{"formula": "AlSc2Zn3", "sg": "P63/mmc", "xc": "r²SCAN", "average DOS within approximately ±0.4 eV of the Fermi level [states/eV per atom]": 0.697}
{"formula": "In5La9Ru4", "sg": "I4/mmm", "xc": "BEEF-vdW", "average DOS within approximately ±0.4 eV of the Fermi level [states/eV per atom]": 0.797}
{"formula": "Al2C", "sg": "P63/mmc", "case": "neutral Al antisite on the C site, 54-atom simulation cell", "xc": "SCAN+rVV10", "average DOS within approximately ±0.4 eV of the Fermi level [states/eV per atom]": 0.154}
{"formula": "SbSc5Si2", "sg": "Fmmm", "case": "Nb-for-Sc substitution (9-fold site), 1 out of 20", "xc": "r2SCAN+D3(BJ)-ATM", "average DOS within approximately ±0.4 eV of the Fermi level [states/eV per atom]": 1.062}
{"formula": "Al6Y", "sg": "P4/nbm", "xc": "GGA-PBEsol", "average DOS within approximately ±0.4 eV of the Fermi level [states/eV per atom]": 0.296}
{"formula": "InPbTe", "sg": "C2/m", "xc": "vdW-DF3-opt1", "average DOS within approximately ±0.4 eV of the Fermi level [states/eV per atom]": 0.242}
{"formula": "GaLa2Pt3Si4", "sg": "C222", "xc": "HISS", "average DOS within approximately ±0.4 eV of the Fermi level [states/eV per atom]": 0.254}
{"formula": "Al5NiTi", "sg": "R3m", "case": "Si-for-Al substitution (site 5 of 5), 1 out of 20", "xc": "optB86b-vdW", "average DOS within approximately ±0.4 eV of the Fermi level [states/eV per atom]": 0.513}
{"formula": "fcc Fe", "sg": "Fm-3m", "xc": "LDA", "average DOS within approximately ±0.4 eV of the Fermi level [states/eV per atom]": 1.796, "spin polarization around the Fermi energy [%]": -16.90, "highest spin moment of any atom [μ_B]": 2.413, "expt.": "ordered moment 0.7 μB (γ, for Fe, neutron diffraction)"}
{"formula": "Co4CuNi2", "sg": "P3m1", "xc": "HSE", "average DOS within approximately ±0.4 eV of the Fermi level [states/eV per atom]": 0.351, "spin polarization around the Fermi energy [%]": -35.85, "highest spin moment of any atom [μ_B]": 2.159}
{"formula": "Pt2Sc3Sn3", "sg": "P31m", "case": "neutral Sc antisite on the Sn site, 24-atom simulation cell", "xc": "HSE", "average DOS within approximately ±0.4 eV of the Fermi level [states/eV per atom]": 0.366}
{"formula": "In3PtY4", "sg": "P4/mmm", "case": "Pd-for-Pt substitution, 1 out of 4", "xc": "HSE", "average DOS within approximately ±0.4 eV of the Fermi level [states/eV per atom]": 0.475}
{"formula": "MgRh4Sr", "sg": "F-43m", "xc": "BLYP", "average DOS within approximately ±0.4 eV of the Fermi level [states/eV per atom]": 1.102}
{"formula": "MgNi4Ti", "sg": "F-43m", "case": "neutral Ni antisite on the Ti site, 24-atom simulation cell", "xc": "TASK", "average DOS within approximately ±0.4 eV of the Fermi level [states/eV per atom]": 0.902}
{"formula": "Ge2Hf3", "sg": "P4/mbm", "case": "vanadium-for-Ge substitution, 1 out of 12", "xc": "GGA-PBEsol", "average DOS within approximately ±0.4 eV of the Fermi level [states/eV per atom]": 0.674}
{"formula": "Sc2HfIr2", "sg": "P-3m1", "xc": "N12", "average DOS within approximately ±0.4 eV of the Fermi level [states/eV per atom]": 0.641}
{"formula": "Ge5SY8", "sg": "I-4", "case": "neutral Y vacancy (3-fold site), 28-atom simulation cell", "xc": "mBEEF", "average DOS within approximately ±0.4 eV of the Fermi level [states/eV per atom]": 0.454}
{"formula": "Pd4Ag5", "sg": "C2/m", "case": "In substituting for Pd (next to 8 Ag and 4 Pd), 1 in 16", "xc": "SG4", "average DOS within approximately ±0.4 eV of the Fermi level [states/eV per atom]": 0.423}
{"formula": "antimony monophosphide (SbP)", "sg": "P-1", "xc": "SOGGA", "average DOS within approximately ±0.4 eV of the Fermi level [states/eV per atom]": 0.237}
{"formula": "Ag2CuS4Sn", "sg": "I-4", "case": "neutral Sn antisite on the Ag site (site 1 of 2), 32-atom simulation cell", "xc": "r²SCAN", "average DOS within approximately ±0.4 eV of the Fermi level [states/eV per atom]": 0.356}
{"formula": "Pt2In3", "sg": "P-3m1", "case": "Fe substituting for In (6-fold site), 16.7% Fe", "xc": "r²SCAN", "average DOS within approximately ±0.4 eV of the Fermi level [states/eV per atom]": 0.376, "spin polarization around the Fermi energy [%]": -31.26, "net magnetic moment of the simulation cell (spin only) [μ_B]": 3.7, "highest spin moment of any atom [μ_B]": 3.490}
{"formula": "rock salt titanium(IV) carbide", "case": "Re-for-Ti substitution, doped with 6.25% rhenium", "xc": "r²SCAN", "average DOS within approximately ±0.4 eV of the Fermi level [states/eV per atom]": 0.254}
{"formula": "Cu5Rh4", "sg": "I4/mmm", "xc": "r²SCAN", "average DOS within approximately ±0.4 eV of the Fermi level [states/eV per atom]": 1.053}
{"formula": "PtSb2Zr6", "sg": "P31m", "case": "In-for-Sb substitution, 1 out of 12", "xc": "HSE", "average DOS within approximately ±0.4 eV of the Fermi level [states/eV per atom]": 0.534}
{"formula": "Y4As3Te", "sg": "P63/mmc", "case": "Cl substituting for Te, 1 in 6", "xc": "GGA-PBEsol", "average DOS within approximately ±0.4 eV of the Fermi level [states/eV per atom]": 0.277}
{"formula": "Al6CoLa", "sg": "P4/mmm", "xc": "r²SCAN", "average DOS within approximately ±0.4 eV of the Fermi level [states/eV per atom]": 0.380}
{"formula": "Al6N4PSb", "sg": "Cm", "case": "neutral Al vacancy (site 2 of 6), 24-atom simulation cell", "xc": "HSE12s+SOC", "average DOS within approximately ±0.4 eV of the Fermi level [states/eV per atom]": 0.178}
{"formula": "Pt3S2Se8Sn2", "sg": "P3m1", "case": "neutral Sn antisite on the Se site (site 1 of 8), 45-atom simulation cell", "xc": "HSE06+D3(BJ)", "average DOS within approximately ±0.4 eV of the Fermi level [states/eV per atom]": 0.113}
{"formula": "W3GeSi5", "sg": "Fmm2", "xc": "HISS", "average DOS within approximately ±0.4 eV of the Fermi level [states/eV per atom]": 0.067}
{"formula": "CsSe8Ti5", "sg": "C2/m", "case": "Bi-for-Se substitution (site 3 of 4), 1 out of 16", "xc": "LDA", "average DOS within approximately ±0.4 eV of the Fermi level [states/eV per atom]": 0.700}
{"formula": "Ru4Rh3Ni", "sg": "P-6m2", "xc": "r²SCAN", "average DOS within approximately ±0.4 eV of the Fermi level [states/eV per atom]": 1.135}
{"formula": "AgGa4Zn5", "sg": "R-3m", "xc": "r2SCAN+SOC", "remark": "doubtful", "average DOS within approximately ±0.4 eV of the Fermi level [states/eV per atom]": 0.253}